First-principles data

- orthorhombic ordered Cd0.5Mg0.5S0.5Se0.5 (Pmm2, No. 25): HSE06@PBE calculated band gap E_g 2.40 eV
- monoclinic ordered Sn0.5Ge0.5S2 (P2/m, No. 10), nanosheet, 1 layer thick: r²SCAN EA 5.53 eV
- In, film with its surfaces parallel to the (0001) planes, approximately 14 Å thick, with Ag on the outermost In sites: PBEsol (remark: doubtful) near-Fermi-level density of states (DOS, window half-width ≈ 0.2 eV) 0.328 states/eV per atom
- NaAuF4 (I4/mcm): PBEsol mean electronic dielectric constant ε_∞ 2.547, mean long-wavelength refractive index 1.596, optical anisotropy Δn (n_e − n_o) 0.043
- trigonal ScInGa2O6 (P-3m1, No. 164), neutral Sc on the Ga site, 30-atom supercell, referenced to the pure elements: MACE-MPA-0 (machine-learned potential) E_f -3.77 eV
- TiS (P63/mmc), (10-10) surface, 13.8 Å film: r²SCAN near-Fermi-level density of states (DOS, window half-width ≈ 0.2 eV) 0.918 states/eV per atom
- rhombohedral Zr2TiS3Se3 (R3, No. 146): PET-OMAD-S+D3(BJ) (machine-learned potential) softest optical mode frequency at q = 0 (negative if unstable) 76.15 cm-1
- HfSnS2Se2, nanosheet: LDA (remark: doubtful) vacuum work function 6.38 eV